{"compound": "half-Heusler YAuPb", "method": "LAK", "N(E) within ~0.4 eV of E_F [states/eV per atom]": 0.092}
{"compound": "Zr3NbO8", "space_group": "Pmm2, #25", "method": "PW91", "remark": "doubtful", "N(E) within ~0.4 eV of E_F [states/eV per atom]": 0.298}
{"compound": "HfZrCN", "space_group": "P3m1, #156", "system": "neutral Hf antisite on the Zr site, 36-site supercell", "method": "DFT-PBE", "N(E) within ~0.4 eV of E_F [states/eV per atom]": 0.304}
{"compound": "NbW2MoS8", "space_group": "Pmm2, #25", "system": "neutral missing W atom (site 2 of 2), 24-site supercell", "method": "GFN1-xTB (tight binding)", "N(E) within ~0.4 eV of E_F [states/eV per atom]": 0.578}
{"compound": "Au2In3Sn", "space_group": "R-3m, #166", "system": "Au-site Cd (next to 5 In and 3 Sn), 8.33% Cd-doped", "method": "DFT-r2SCAN", "N(E) within ~0.4 eV of E_F [states/eV per atom]": 0.318}
{"compound": "CaBe2Ge2", "space_group": "P4/nmm", "method": "DFT-PBE", "N(E) within ~0.4 eV of E_F [states/eV per atom]": 0.157}
{"compound": "NbSiAs", "space_group": "P4/nmm, #129", "method": "DFT-PBE", "N(E) within ~0.4 eV of E_F [states/eV per atom]": 0.248}
{"compound": "Mo4S2Se3Te3", "space_group": "Pm, #6", "method": "DFT (LDA)", "N(E) within ~0.4 eV of E_F [states/eV per atom]": 0.372}
{"compound": "Sn4As3P", "space_group": "Pm-3m, #221", "system": "As-site S, 1 out of 12", "method": "DFT-PBEsol", "N(E) within ~0.4 eV of E_F [states/eV per atom]": 0.352}
{"compound": "Zr2TaNbN4", "space_group": "Pmm2, #25", "system": "Nb-site Bi, 1 out of 4", "method": "DFT-r2SCAN", "N(E) within ~0.4 eV of E_F [states/eV per atom]": 0.334}
{"compound": "Pb3C2Ge", "space_group": "P3m1, #156", "system": "C-site B (site 2 of 2), 25% B-doped", "method": "DFT-PBEsol", "N(E) within ~0.4 eV of E_F [states/eV per atom]": 0.243}
{"compound": "rutile vanadium dioxide", "system": "vanadium-site W, 1 out of 8", "method": "DFT-r2SCAN", "N(E) within ~0.4 eV of E_F [states/eV per atom]": 0.348, "spin polarization around the Fermi energy [%]": 99.39, "net spin magnetisation per cell [μB]": 9.001, "largest single-site spin moment (m_max) [μB]": 1.451}
{"compound": "TiSe2", "system": "sheet", "method": "DFT-PBEsol", "N(E) within ~0.4 eV of E_F [states/eV per atom]": 0.282}
{"compound": "LiCu2F5", "space_group": "Cmcm", "method": "DFT-PBEsol", "N(E) within ~0.4 eV of E_F [states/eV per atom]": 0.389, "spin polarization around the Fermi energy [%]": -80.72, "largest single-site spin moment (m_max) [μB]": 0.716}
{"compound": "LiRh2Si2", "space_group": "P4/mbm, #127", "system": "Si-site Ge, 1 out of 12", "method": "DFT (LDA)", "N(E) within ~0.4 eV of E_F [states/eV per atom]": 0.263}
{"compound": "LiIn2", "space_group": "P-3m1, #164", "method": "revPBE", "N(E) within ~0.4 eV of E_F [states/eV per atom]": 0.362}
{"compound": "Pb3SiC2", "system": "two-dimensional structure", "method": "DFT-PBE", "N(E) within ~0.4 eV of E_F [states/eV per atom]": 0.309}
{"compound": "AuGaAl", "space_group": "I-4m2, #119", "system": "Au-site Ag, 25% Ag doping, +4.5% biaxial strain in the (001) plane", "method": "SCAN", "N(E) within ~0.4 eV of E_F [states/eV per atom]": 0.287}
{"compound": "Li3Ti8O16", "space_group": "P-4m2, #115", "method": "DFT-PBEsol", "N(E) within ~0.4 eV of E_F [states/eV per atom]": 0.287}
{"compound": "Nb3AlCN3", "space_group": "Pmm2, #25", "method": "DFT-r2SCAN", "N(E) within ~0.4 eV of E_F [states/eV per atom]": 0.320}
{"compound": "AlCu", "space_group": "P6_3/mmc, #194", "method": "DFT-PBEsol", "N(E) within ~0.4 eV of E_F [states/eV per atom]": 0.243}
{"compound": "Si2CGe", "space_group": "P3m1, #156", "system": "Si-site Ga (next to 4 C), 25% Ga-doped", "method": "revPBE", "N(E) within ~0.4 eV of E_F [states/eV per atom]": 0.143}
{"compound": "Mo3Al8", "space_group": "C2/m, #12", "system": "neutral missing Al atom (site 1 of 4), 33-site supercell", "method": "DFT-r2SCAN", "N(E) within ~0.4 eV of E_F [states/eV per atom]": 0.329}
{"compound": "TiTa3Mo4", "space_group": "Cmm2, #35", "method": "WC", "N(E) within ~0.4 eV of E_F [states/eV per atom]": 0.866}
{"compound": "L12 Pt3Fe", "space_group": "Pm-3m", "system": "neutral Pt vacancy, 32-atom cell", "method": "revPBE", "N(E) within ~0.4 eV of E_F [states/eV per atom]": 0.940, "spin polarization around the Fermi energy [%]": -30.18, "net spin magnetisation per cell [μB]": 33.7, "largest single-site spin moment (m_max) [μB]": 3.334}
{"compound": "TaNbC2", "space_group": "P-6, #174", "method": "DFT-PBEsol", "remark": "doubtful: the cell's symmetry or starting geometry may have kept it from a lower structure", "N(E) within ~0.4 eV of E_F [states/eV per atom]": 0.589}
{"compound": "NaAg2", "space_group": "Fd-3m", "system": "neutral Ag vacancy, 24-atom cell", "method": "DFT-r2SCAN", "N(E) within ~0.4 eV of E_F [states/eV per atom]": 0.270}
{"compound": "tetragonal diiron arsenide", "space_group": "P4/nmm, #129", "system": "As-site Ge, 25% Ge-doped", "method": "DFT-PBE", "N(E) within ~0.4 eV of E_F [states/eV per atom]": 0.968, "spin polarization around the Fermi energy [%]": -53.55, "net spin magnetisation per cell [μB]": 14.2, "largest single-site spin moment (m_max) [μB]": 2.473}
{"compound": "SnSi2", "space_group": "I4/mmm, #139", "system": "neutral missing Si atom, 27-site supercell", "method": "DFT (LDA)", "remark": "doubtful", "N(E) within ~0.4 eV of E_F [states/eV per atom]": 0.478}
{"compound": "rocksalt tantalum monocarbide", "system": "C-site O, 1 out of 16", "method": "MS2", "N(E) within ~0.4 eV of E_F [states/eV per atom]": 0.290}
{"compound": "TiMoSe2Te2", "space_group": "P-6m2, #187", "system": "Se-site Sb, 1 in every 8, with -0.8% equibiaxial strain parallel to (0001) in the ordered crystal's frame", "method": "PBE+D3(BJ)", "remark": "doubtful: the average over energy may be far from the value at the Fermi level itself, and can even change the other way", "N(E) within ~0.4 eV of E_F [states/eV per atom]": 0.661}
{"compound": "HfZr5N6", "space_group": "P-6m2, #187", "system": "N-site B (site 3 of 3), 16.7% B-doped", "method": "DFT-PBEsol", "N(E) within ~0.4 eV of E_F [states/eV per atom]": 0.367}